The (20-1) surface of TiGeTe6 (space group C2/m) (ending in Te over Te and Te, from the bulk band edges) was studied in r²SCAN+rVV10, where its electron affinity equals 4.50 eV.

A neutral Mg vacancy (V_{Mg}) in ordered MgSe₀.₂S₀.₈ (space group I4/mmm, tetragonal) (under Mg-rich growth conditions, 2a site at x = 0, y = 0, z = 0) was studied in r2SCAN meta-GGA, where its formation energy equals 5.25 eV.

Interstitial O in SrTiO3 (space group Imma) was studied in r²SCAN with HSE06 band edges (remark: further charges may be stable; By its imaginary polar vibration the perfect crystal would distort at 0 K, and these numbers are for the undistorted form), where its emission width at 300 K (hole capture at charge -2) equals 0.64 eV.

Within r2SCAN meta-GGA, the (001) silver diphosphide surface (space group P2₁/c, monoclinic) (P termination above Ag) is found to have an empty surface states below conduction bottom of 0.62 eV and a tensile surface stress averaged over directions of 0.8 N/m.